Simulation summary

| Formula | Symmetry | System | Theory | Result |
|---|---|---|---|---|
| tetragonal In₅N₂Sb₃ | No. 119 | (001) in-plane biaxial strain of +1.6% | PBE | density of states within about 0.2 eV of the Fermi level 0.352 states/eV per atom; energy relative to the unstrained cell 1.664 meV/atom; mean in-plane stress, positive in tension 0.651 GPa |
| AlB2-type NbB2 | P6/mmm | - | PBE | density of states within about 0.2 eV of the Fermi level 0.345 states/eV per atom; mean Fermi velocity 8.115 10⁵ m/s; Drude plasma energy (mean over directions) 8.405 eV; Drude plasma energy (in the basal plane) 8.295 eV; Drude plasma energy (along c) 8.620 eV; resistivity times mean free path, ρλ (mean over directions) 6.046 10⁻¹⁶ Ω m² |